Formula; Space group; Case; Functional; Remark; Result; observed
indium bromide (InBr); Cmcm, #63; two-dimensional crystal, 1 layer; LDA; -; E_vac − E_CBM 2.9 eV; -
cubic perovskite SrTaO3; Pm-3m; neutral Ta vacancy, 40-atom cell; r²SCAN; doubtful; average DOS within approximately ±0.4 eV of the Fermi level 0.130 states/eV per atom; -
Ta2MoCo9 intermetallic; R-3m, #166; (0001) face, 18.4 Å film; r²SCAN; -; computed energy gap 0.0 eV; -
sodium lanthanum cadmium phosphide (NaLaCd4P4); P2/m, #10; (100) face, 21.0 Å film; PBEsol; -; "mean NN distance 2.643 Å; extent of the slab's atomic coordinates along the surface normal 18.91 Å; shortest nearest-neighbor distance 2.482 Å"; -
Ag2Sb2Te3Se; I4/mmm, #139; -; SevenNet-l3i5 (machine-learned potential); doubtful: the cell and its end members may not have kept one structure; AgSbTe2–AgSbSe2 mixing energy (P4/mmm endmembers as reference) 3.129 meV atom⁻¹; -
HfNi2Si2; I4/mmm; -; PBEsol; -; "length of lattice vector a 3.711 Å; unit-cell parameter c 9.604 Å; ρ 8.840 g/cm3; mean NN distance 2.365 Å; shortest nearest-neighbor distance 2.240 Å"; -
TiSi; Cmmm; (100) surface, 9.0 Å film; WC; -; average DOS within approximately ±0.2 eV of the Fermi level 0.771 states/eV per atom; -
matlockite-type SrFBr; P4/nmm, #129; (100) face, 10.5 Å film; PET-MAD-S 1.6 (machine-learned potential); -; surface energy 0.5 J/m^2; -
silver copper oxide (AgCu3O2); -; thin (0001)-oriented layer, about 12 Å thick (on the ordered crystal's own axes), with S for the outermost O; LDA; -; valence band maximum below the vacuum level 5.4 eV; -
BN; P-6m2, #187; two-dimensional crystal, 2 layers; LDA; doubtful; E_vac − E_CBM 1.8 eV; BN (cubic, F-43m): electron affinity -0.3 eV
CsRb3As4O8; Pm, #6; -; MACE-MPA-0+D3(BJ) (machine-learned potential); -; "shear modulus (VRH average) 9.58 GPa; Hill-averaged Young's modulus 25.09 GPa; maximum phonon frequency at Γ (simulation cell) 802.1 1/cm; RbAsO2–CsAsO2 mixing energy (Pbcm endmembers as reference) 5.706 meV atom⁻¹; ν_VRH 0.310; longitudinal acoustic velocity (polycrystalline average) 2.890 km s⁻¹"; -
Mo2TeSSe2; -; two-dimensional crystal; Stillinger-Weber (force field); -; alloy formation energy referenced to the corresponding MoSSe and MoTeSe sheets 22.05 meV atom⁻¹; -
In2B4N3P3; Cm, #8; -; PBEsol; -; average volume per atom 12 Å³ per atom; -
GeSc2S4; I-4m2, #119; -; LDA; doubtful: the gap is so narrow that the bands may be crossed or inverted; computed energy gap 0.1 eV; -
PbSiCS; R3m; sheet, 1 layer; revPBE+D3(BJ)+SOC; -; hole effective mass (harmonic mean over directions) 0.546 m_e; -
layered hexagonal AlN; P63/mmc; -; r2SCAN+rVV10; -; computed energy gap 3.8 eV; AlN (phase not stated): band gap 6.2 eV (extrapolated to 0 K, Varshni fit)